Crystal, Case, Method, Remark, Result
bromellite (BeO), "Cr substituting for Be (CrBe), charge -1, 5 unpaired electrons, no free-carrier scattering, 1e20 defects/cm³", HSE06 (partly with r²SCAN force constants) + T-matrix and Boltzmann transport, the same calculation in r2SCAN missed its lab check on dopants that give free carriers; the defect's scattering is probably a little low; leaves out scattering by the defect's spin or reorientation, average inverse relaxation time for phonon-defect scattering at 3 THz 11 ns⁻¹; average inverse relaxation time for phonon-defect scattering at 4 THz 460 ns⁻¹; average inverse relaxation time for phonon-defect scattering at 6 THz 61 ns⁻¹; average inverse relaxation time for phonon-defect scattering at 8 THz 63 ns⁻¹; average inverse relaxation time for phonon-defect scattering at 12 THz 120 ns⁻¹; average inverse relaxation time for phonon-defect scattering at 16 THz 150 ns⁻¹
bare monoclinic ZrO2(-111), "surface O atom (bonded to 2 Zr, and to Hf of the adsorbate; level with the adsorbate-free surface's top heavy atom) beside the adsorbed product of the step Hf(NEtMe)4 → Hf(NEtMe)3* + NEtMe*, coverage 0.75 per nm²", r²SCAN+rVV10, the product may have lower forms, shortest O–Zr bond length 2.05 angstrom; largest bond length d(O–Zr) 2.17 angstrom; substrate–adsorbate bond distance d(O–Hf) 2.02 angstrom
sinoite (Si2N2O), "O-H pair (O_N–H_i), charge -1, spin 1/2, about C1 symmetry, nucleus: Si with 1 H at 1.47 Å, 1 O at 1.66 Å, 2 N at 1.80 to 1.81 Å and 1 Si at 2.48 Å, 2.48 Å from the atom with the most spin", HSE, this charge is never the stable one; the isotropic part lacks core polarization, A_iso(²⁹Si) 3.42 MHz; ²⁹Si dipolar hyperfine coupling T (A∥ = a_iso + 2T) -15.5 MHz
electron-impact production of S⁺ from gaseous CS with neutral C and 2 free electrons in the final state, -, CCSD(T)//ωB97X-D3(BJ), not checked against measurements, thermochemical threshold Eth(0 K) 17.49 eV